Simulation summary

We ran DFT-HSE06 on neutral tin on the tellurium site (Sn_Te) (5-fold site) in monoclinic Sn2PbCs2Te4 (C2/m, no. 12) (27-atom supercell, referenced to the pure elements) and found that its E_f is 2.51 eV.
When La2Ru2Ir2AsP3 (C2) is calculated with OFR2, the electronic density of states near the Fermi level (within about 0.4 eV) is 0.486 states/eV per atom.